Q: What does r2SCAN give for an O atom (bonded to 2 Ga and 1 Zn; 3.59 Å from the defect) at an O vacancy (charge 0; the missing O was bonded to 1 In, 2 Ga and 1 Zn; nearest metals Zn at 1.7 Å, Ga at 1.8 Å, Ga at 1.9 Å, In at 2.5 Å and Zn at 3.7 Å) in underdense amorphous InGaZnO4 of density 5.24 g/cm³ (remark: such values missed their lab check; a learned potential made the glass)?
A: The oxygen-17 quadrupolar coupling C_Q is 3.60 MHz and the asymmetry ηQ of the quadrupole coupling tensor is 0.61.